Crystal; Space group; Method; Result
Pd6AgZn2; Fmmm; r2SCAN-L; density of states within about 0.2 eV of the Fermi energy 0.493 states/eV per atom
Sn2IrEu; Cmcm, no. 63; hybrid DFT (HSE06); "density of states within about 0.2 eV of the Fermi energy 0.312 states/eV per atom; spin polarisation of the electronic states near the Fermi level -1.19 %; largest single-site spin moment (m_max) 6.932 μB"